Computed values

VMoCr14 (Cmmm, no. 65) was studied in r2SCAN meta-GGA, where its net magnetic moment equals 0.01 μB per atom. Within r²SCAN+U, CeMn(PO4)2 (P-3m1, no. 164) is found to have an effective density of valence states at 300 K of 3.6e+20 per cm³, a distance to the next valence band of its spin of 0.00 eV and a distance to the valence top of the other spin of 0.96 eV. Within r2SCAN meta-GGA, tetragonal Mo$_{2}$Ru$_{5}$SiB$_{2}$ (P4/mbm) is found to have a resistivity times mean free path along worst axis of 27.2 ×10⁻¹⁶ Ω m². Y4CuTe (Pnma) was studied in r2SCAN meta-GGA, where its mean Bader charge (Y) equals 1.06 e, its mean Bader charge (Cu) equals -2.44 e and its mean Bader charge (Te) equals -1.81 e.